At the rev-vdW-DF2 on r2SCAN+rVV10 geometries level, the reaction Si-O + H2 → Si-H + H-O of one molecule with one Si-O bond in a-SiO2 (normal density, bond-switching model) (single reaction site picked for a low TS: breaking bond 1.64 Å, first shell of attacked Si 4 O, first shell of leaving O 2 Si, angle at leaving atom 129°) (remark: the same calculation in r2SCAN+rVV10 missed its lab check on reaction energies; the glass is a bond-switching model) shows an energy change on reaction, starting from the free gas and the gas-free glass (negative when favoured) of 1.15 eV.